Computed values

## aqueous wet-etch step in which HF breaks the Si-Br bond of Si(SiH3)3-Br (a cluster model for silicon previously etched with a halogen), 4 further explicit waters, etchant at 1 mol/L, associative path
ωB97M-V/SMD//B3LYP-D4 results
remark: this method missed its lab check; no saddle was found, so a constrained structure stands in for it
electronic energy of the first transition state relative to the separated reactants (Si-F forms and H transfer): -27.7 kJ/mol
electronic energy of the second transition state relative to the separated reactants (Si-Br breaks): -71.1 kJ/mol

## wet-etch cleavage of the Si-C bond of SiF3-C6H5 by OH⁻ in water (cluster stand-in for an as-deposited or plasma-exposed low-k film), 3 further explicit waters, etchant at 1 mol/L, associative path
ωB97M-V/SMD//B3LYP-D4 results
remark: this method missed its lab check; no saddle was found, so a constrained structure stands in for it
electronic energy of the first transition state relative to the separated reactants (Si-O forms and H transfer): -27.1 kJ/mol

## the aqueous cleavage of the Ti-N bond of Ti(OH)3-NHTi(OH)3 (a cluster model of the oxidised surface of a nitride of Ti) by NH3, 3 further explicit waters, etchant at 1 mol/L, a path on which the metal first binds the new group
ωB97M-V/SMD//B3LYP-D4 results
remark: this method missed its lab check; includes the metal's uptake of water; the metal may hold too few waters; forms with a further bridge, which can be much lower, were left out
electronic energy of the first transition state relative to the separated reactants (Ti-N forms): -90.7 kJ/mol
electronic energy of the intermediate relative to the separated reactants (with the bond whole and a new group other than water on the metal): -125.5 kJ/mol
electronic energy of the product complex relative to the separated reactants: -168.1 kJ/mol

## neutral Si–N hydrolysis of SiF3-NHSiH3 (Si3N4 cluster model) in water, 4 further explicit waters, in pure water, associative path
ωB97M-V/SMD//B3LYP-D4 results
remark: this method missed its lab check; no saddle was found, so a constrained structure stands in for it
electronic energy of the first transition state relative to the separated reactants (Si-O forms): -33.1 kJ/mol
electronic energy of the fourth transition state relative to the separated reactants (Si-N breaks): -49.8 kJ/mol

## aqueous TaO(OH)2-OTaO(OH)2 + H2O2 reaction (Ta–O cleaved, etchant O–O bond preserved, Ta2O5 cluster model), 3 further explicit waters, etchant at 1 mol/L, a path on which the metal first binds the new group
ωB97M-V/SMD//B3LYP-D4 results
remark: this method missed its lab check; includes the metal's uptake of water; the metal may hold too few waters; forms with a further bridge, which can be much lower, were left out
electronic energy of the first transition state relative to the separated reactants (Ta-O forms): -135.6 kJ/mol
electronic energy of the first intermediate relative to the separated reactants (with the bond whole and a new group other than water on the metal): -153.7 kJ/mol
electronic energy of the second transition state relative to the separated reactants (H transfer): -147.4 kJ/mol
electronic energy of the second intermediate relative to the separated reactants (with the bond whole and a new group other than water on the metal): -153.9 kJ/mol
electronic energy of the third transition state relative to the separated reactants (2 H transfers): -126.1 kJ/mol

## Si–N bond cleavage by HF together with H3O⁺ in the silicon nitride cluster model Si(NH2)3-NHSiF3 in aqueous solution, 3 further explicit waters, etchant at 1 mol/L, its parts already together, associative path
ωB97M-V/SMD//B3LYP-D4 results
remark: this method missed its lab check; no saddle was found, so a constrained structure stands in for it
electronic energy of the first transition state relative to the separated reactants (Si-F forms and 2 H transfers): -88.0 kJ/mol